First-principles data

optB86b-vdW on r²SCAN geometries predicts that an interstitial Cd atom in TaSi₂ [P6₂22] (remark: not checked against measurements; it pushes an atom of Si off its site) has a solution energy of Cd relative to bulk Cd of 5.94 eV.

RPBE on r²SCAN geometries predicts that Re substituting for Si in WSi₂ [I4/mmm] (chemical potentials bounded by the elemental phases or spontaneous vacancy formation, competing compounds not considered) (remark: not checked against measurements; may not be converged with the cell's size) has a Re impurity formation energy in the W-rich limit, referenced to bulk Re of 3.32 eV and a Re impurity formation energy in the Si-rich limit, referenced to bulk Re of 3.77 eV.

PBEsol on rescaled r²SCAN geometries predicts that an interstitial P atom in Ni₃Si [Pm3̄m] (ground-state site, P source: PH₃, by-product: H₂) (remark: not checked against measurements; the small cell strains the interstitial, raising its energy) has a solution energy without ZPE correction of 2.74 eV and a solution energy including r2SCAN zero-point energy of 2.58 eV.

r²SCAN+rVV10 on rescaled r²SCAN geometries gives one Ar atom captured by the C monovacancy in Ti₂AlC [P6₃/mmc] (Ar with 6 Ti in its coordination shell, energy to create the vacancy included, uptake from Ar gas, C removed to a pure C reservoir) (remark: not checked against measurements) a solution energy without ZPE correction of 8.60 eV and a solution energy including r2SCAN zero-point energy of 8.66 eV.

r2SCAN predicts that Pd substituting for Mo in Mo₂N [I4₁/amd] (remark: not checked against measurements; the host's order may not be its lowest; the perfect host can distort, which makes this less sure; the ideal crystal is unstable in this method; may not be converged with the cell's size) has a solution energy of Pd relative to bulk Pd and bulk Mo of 0.59 eV.

RPBE on r²SCAN geometries predicts that Mn substituting for Ta in Ta₄N₅ [I4/m] (chemical potentials bounded by the elemental phases or spontaneous vacancy formation, competing compounds not considered) (remark: not checked against measurements) has a Mn impurity formation energy in the Ta-rich limit, referenced to bulk Mn of 1.88 eV and a Mn impurity formation energy in the N-rich limit, referenced to bulk Mn of 0.11 eV.

PBEsol on r²SCAN geometries gives one excess Sn atom in amorphous Si-rich silicon nitride (SiN) hydrogenated to 13 at.% H (q = +1, midgap Fermi level, mean over the most stable site in each supercell) (remark: not checked against measurements; the glass is a bond-switching model) a solution energy referenced to bulk Sn of 2.28 eV and an incorporation energy relative to an isolated Sn atom of -1.29 eV.

RPBE on r²SCAN geometries gives Hf substituting for Al in AuAl₂ [Fm3̄m] (remark: not checked against measurements) a solution energy of Hf relative to bulk Hf and bulk Al of 0.68 eV.

r2SCAN predicts that one Br atom captured by the Ta monovacancy in Ta₂N [P3̄1m] (Br coordinated by 7 Ta and 4 N, vacancy formation energy included, Br from HBr releasing H₂, removed Ta referenced to elemental Ta) (remark: not checked against measurements) has a solution energy without ZPE correction of 4.79 eV and a heat of solution with zero-point correction of 4.80 eV.

PBEsol on r²SCAN geometries gives a substitutional Ti impurity in Hf [P6₃/mmc] (remark: not checked against measurements) a solution energy of Ti relative to bulk Ti of 0.15 eV.

r2SCAN predicts that Rh on Ti's site in Ti [P63/mmc] (remark: not checked against measurements) has a solution energy of Rh relative to bulk Rh of -0.93 eV.

r2SCAN predicts that an interstitial Os atom in MoN [Pnma] (remark: not checked against measurements; the perfect host can distort, which makes this less sure) has a solution energy of Os relative to bulk Os of 8.39 eV.